DFT results

[HSE06] rhombohedral NaAcS₂ [R3̄m]: calculated band-gap energy = 3.69 eV
[r²SCAN] trigonal Sr₂SF₂ [P3̄m1]: calculated band-gap energy = 3.91 eV
[HSE06] monoclinic ScSeS [C2/m]: calculated band-gap energy = 1.81 eV
[HSE06] double perovskite Ca₂InTaO₆: calculated band-gap energy = 5.69 eV
[vdW-DF-cx] Bi2OSe2 [P4/nmm]: calculated band-gap energy = 0.76 eV
[HSE06] rhombohedral MgGa₁₀O₁₆ [R3m]: calculated band-gap energy = 4.11 eV
[HSE06] c-BAs: calculated band-gap energy = 1.83 eV [experiment: band gap 1.82 eV (zincblende)]
[r2SCAN+rVV10] monoclinic Ba₃Sn₂P₄ [P2₁/c]: calculated band-gap energy = 0.97 eV
[r²SCAN] Sr3TiO5 [I4/mcm]: calculated band-gap energy = 3.47 eV
[DD-r2SCANH with spin-orbit coupling] rocksaline MgMoN₂: calculated band-gap energy = 1.24 eV
[HSE06] AgCd3Cl8 [C2/m]: calculated band-gap energy = 1.02 eV
[r2SCAN+rVV10] rhombohedral SnAsTe₃ [R3m]: calculated band-gap energy = 0.00 eV
[r²SCAN] LuRhO3 [Pnma]: calculated band-gap energy = 1.37 eV [experiment: band gap 2.2 eV]
[r2SCANh] Co₃O₂(BO₃) ludwigite: calculated band-gap energy = 2.10 eV
[r2SCAN+U] tetragonal Mg₄VO₅ [I4/m]: calculated band-gap energy = 2.55 eV
[r2SCAN+U] tetragonal CsBa₂Cr₂F₁₁ [I4/mmm]: calculated band-gap energy = 4.11 eV
[r2SCAN+rVV10] Bi2MoO6 [Pca21]: calculated band-gap energy = 2.30 eV [experiment: optical gap 2.84 eV (γ, powder, direct-gap Kubelka-Munk plot, 16 nm crystallites, diffuse reflectance)]
[DD-r2SCANH with spin-orbit coupling] Zn(N3)2 [P21/c]: calculated band-gap energy = 6.59 eV
[HSE06] cubic ordered GaSb₀.₂₅As₀.₇₅ [P4̄3m]: calculated band-gap energy = 0.83 eV [experiment: GaSb0.25As0.75 (alloy, F-43m): band gap 1.08 eV (film, 300 K, photoemission)]
[HSE06] orthorhombic Nb₂Ni₃Se₈ [Pbam]: calculated band-gap energy = 0.64 eV
[r2SCAN+rVV10] orthorhombic NaIn₂Ga [Pnma]: calculated band-gap energy = 0.00 eV
[HSE06] trigonal Bi₂Mg₄O₉ [P3̄c1]: calculated band-gap energy = 2.85 eV
[r²SCAN] Pd2CrSe4 [C2/m]: calculated band-gap energy = 0.00 eV
[r²SCAN] rhombohedral Zn₃InGaO₆ [R3m]: calculated band-gap energy = 1.56 eV [experiment: Zn3InGaO6 (amorphous): optical gap 2.95 eV (298 K, nominal target composition, film Zn content differs, Tauc plot)]
[r2SCAN+U+rVV10] monoclinic Li₄Co₃Sb₅O₁₆ [Cm]: calculated band-gap energy = 1.27 eV
[HSE06] rhombohedral Sr₂PCl [R3̄m]: calculated band-gap energy = 2.16 eV
[HSE06] α-Zn₃(PO₄)₂: calculated band-gap energy = 5.52 eV
[DD-RSH-CAM] gugiaite (Ca₂BeSi₂O₇): calculated band-gap energy = 9.13 eV
[HSE06] monoclinic KDy(CO₃)₂ [C2/c] (remark: 4f levels left out): calculated band-gap energy = 6.29 eV
[DD-RSH-CAM with spin-orbit coupling] monoclinic Be₂Sn₂As₃P [C2]: calculated band-gap energy = 1.28 eV
[DD-r2SCANH with spin-orbit coupling] orthorhombic PbTi₂O₆ [Pbcn]: calculated band-gap energy = 3.66 eV
[r2SCAN+rVV10] tetragonal AgInGeS₄ [I4̄]: calculated band-gap energy = 2.03 eV